{"formula": "HfZrTiS6", "sg": "P3m1", "case": "P substituting for S (site 1 of 6), 1 in 24", "xc": "r2SCAN+D3(BJ)", "remark": "doubtful", "M_tot per cell [μB]": 0.349, "highest spin moment of any atom [μB]": 0.093}
{"formula": "Al3 Ba1 Ga4", "sg": "P4/mmm, No. 123", "xc": "LDA", "density of states N(E) averaged over approximately EF ± 0.4 eV [states/eV per atom]": 0.292, "VRH shear modulus G [GPa]": 37.19, "E_VRH [GPa]": 93.03, "C11 [GPa]": 101.4, "C12 [GPa]": 45.03, "C13 [GPa]": 33.42}
{"formula": "MgZnSe2", "sg": "Pmn21", "case": "(100) surface, 6.1 Å film", "xc": "PBEsol", "conduction band minimum below the vacuum level [eV]": 3.5}
{"formula": "Ga7 Te10", "sg": "R32, No. 155", "xc": "rev-vdW-DF2", "calculated widest gap in the density of states around EF [eV]": 0.832, "calculated ε(lowest unoccupied) − ε(highest occupied) [eV]": 0.832}
{"formula": "Zn5SSe3Te", "sg": "R3m", "case": "Cl substituting for S, 1 in 4", "xc": "LDA", "calculated ε(lowest unoccupied) − ε(highest occupied) [eV]": 0.000}
{"formula": "V5Sn", "sg": "Cmmm", "case": "(100) surface, 6.5 Å film", "xc": "r2SCAN+D3(BJ)", "density of states N(E) averaged over approximately EF ± 0.2 eV [states/eV per atom]": 1.215}
{"formula": "Au2 Bi1 Cu2 Sn1 (100) surface", "sg": "I4mm, No. 107", "case": "4.2 Å film", "xc": "PBEsol", "surface energy σ [J m-2]": 0.8}
{"formula": "Al1 Si2 Zr2", "sg": "Immm, No. 71", "xc": "PET-OMAD-S (machine-learned potential)", "VRH shear modulus G [GPa]": 76.88, "E_VRH [GPa]": 191.7, "Poisson's ratio (Voigt–Reuss–Hill average)": 0.247, "isotropic aggregate VP [km/s]": 6.614, "vt (polycrystal) [km/s]": 3.835, "Debye temperature (elastic) [K]": 494.0}
{"formula": "C2 Nb1 Si1 (100) surface", "sg": "Pmn2₁, No. 31", "case": "4.8 Å film", "xc": "HSE06", "electron work function [eV]": 4.4}
{"formula": "Au1 Ni2 Sn2", "sg": "P3m1, No. 156", "case": "neutral vacancy on the Au sublattice (V_Au), 30-atom cell, from the pure elements", "xc": "r2SCAN+rVV10", "energy of formation [eV]": 0.9}
{"formula": "Mn2Ag13Bi6O18", "sg": "R3m", "case": "far pair", "xc": "HSE06", "remark": "doubtful: it includes the strain energy of another functional's geometry", "defect pairing energy (negative when pairing is favourable) [eV]": 1.387}
{"formula": "Br5 In1 Na4", "case": "film, in (100) orientation,, about 14 Å thick ({310} on the underlying cubic axes)", "xc": "HSE06", "ionisation energy [eV]": 4.4}
{"formula": "Al4 As1 In2 N5", "sg": "P3m1, No. 156", "case": "Zn-on-In substitution (Zn_In) (site 1 of 2), 1 in 6", "xc": "optB86b-vdW", "remark": "doubtful: it includes the strain energy of another functional's geometry", "substitutional energy [eV]": -1.0}
{"formula": "Ag4 O4 S1 Te1", "sg": "P2₁3, No. 198", "case": "As-on-S substitution (As_S), 1 in 4", "xc": "SevenNet-l3i5 (machine-learned potential)", "substitutional energy [eV]": 1.4}
{"formula": "W2Mo3S6Se4", "sg": "Cm", "xc": "rVV10", "hole effective mass (harmonic mean over directions) [m₀]": 0.818, "VRH shear modulus G [GPa]": 33.72, "E_VRH [GPa]": 83.72, "Poisson's ratio (Voigt–Reuss–Hill average)": 0.241}
{"formula": "Ba1 Ni1 O5 Yb2", "case": "film, in (100) orientation,, about 7 Å thick", "xc": "r2SCAN", "remark": "4f moments left out", "magnetic moment [Bohr magnetons per atom]": 0.2}
{"formula": "Ta5Pt", "sg": "C2/m", "case": "(100) surface, 14.4 Å film", "xc": "PBEsol", "electron work function [eV]": 4.3}
{"formula": "Ca2 Ga1 Pt4 Sn3", "sg": "P4̄m2, No. 115", "case": "neutral Ca interstitial (Caᵢ), 30-atom cell", "xc": "r2SCAN", "greatest distance moved by any host atom [Å]": 2.442}
{"formula": "Be2 P4 Si1 Sn1", "sg": "I4̄, No. 82", "xc": "r2SCAN", "conduction-band effective mass [m₀]": 0.33}
{"formula": "Cu1 Ga3 Sc2 (112̄0) surface", "sg": "P3m1, No. 156", "case": "4.2 Å film", "xc": "PBEsol", "electron work function [eV]": 4.3}
{"formula": "Bi1 C3 N6 Y1", "sg": "R3c, No. 161", "xc": "MACE-MPA-0 (machine-learned potential)", "enthalpy of formation [eV per atom]": -0.4}
{"formula": "Ba4MgZnBi4", "sg": "I222", "xc": "PET-OMat-S (machine-learned potential)", "VRH shear modulus G [GPa]": 13.61, "E_VRH [GPa]": 34.86, "largest normal-mode wavenumber at the simulation cell's Brillouin-zone center [cm⁻¹]": 221.1, "ΔH_mix relative to Ba₂MgBi₂ (Ibam) and Ba₂ZnBi₂ (Ibam) [meV per atom]": 3.918, "Poisson's ratio (Voigt–Reuss–Hill average)": 0.281, "isotropic aggregate VP [km/s]": 2.693}
{"formula": "Hf1 Ir1 Sn1", "case": "film, in (110) orientation,, about 9 Å thick, with Ru for the outermost Ir", "xc": "PBEsol", "density of states N(E) averaged over approximately EF ± 0.2 eV [states/eV per atom]": 0.864}
{"formula": "Al2 Co1 Ir2 Ti2 V1", "sg": "P4̄m2, No. 115", "case": "Zn-on-Al substitution (Zn_Al), 1 in 8", "xc": "PBEsol", "density of states N(E) averaged over approximately EF ± 0.4 eV [states/eV per atom]": 0.497, "spin polarization ratio near the Fermi energy [%]": -16.28, "M_tot per cell [μB]": 13.81, "highest spin moment of any atom [μB]": 1.936}
{"formula": "Ge1 Si9 Sn4", "sg": "Cm, No. 8", "case": "neutral vacancy on the Sn sublattice (V_Sn) (site 2 of 4), 42-atom cell", "xc": "r2SCAN", "density of states N(E) averaged over approximately EF ± 0.4 eV [states/eV per atom]": 0.160}
{"formula": "B2 VRu", "sg": "Pm3̄m, No. 221", "case": "Cr-on-vanadium substitution (Cr_V), 1 in 16", "xc": "r2SCAN", "average distance from the dopant site to its 8 nearest neighbors [Å]": 2.658}
{"formula": "GeO2", "sg": "C2/m", "case": "(001) surface, 6.0 Å film", "xc": "AM05", "ionisation energy [eV]": 8.2}
{"formula": "RuCu8", "sg": "C2/m", "xc": "HSE06", "calculated E_gap [eV]": 0.0}
{"formula": "SrPb2C3O9", "sg": "C2", "xc": "HSE06", "mean atomic volume [Å^3/atom]": 15}
{"formula": "Au1 Ru2 Sc3 (101) surface", "sg": "P4/mmm, No. 123", "case": "12.3 Å film", "xc": "MGGAC", "calculated E_gap [eV]": 0.0}
{"formula": "Sr8ZnBi5", "sg": "I-4", "case": "neutral Sr interstitial, 28-atom cell, from the pure elements", "xc": "PBEsol", "remark": "doubtful: a label or description may not fit the structure that was computed", "energy of formation [eV]": 1.0}
{"formula": "Sb1 Te1 Y2 (110) surface", "sg": "P4/mmm, No. 123", "case": "9.2 Å film", "xc": "r2SCAN+SOC", "remark": "doubtful: it includes the strain energy of another functional's geometry", "surface energy σ [J m-2]": 0.5}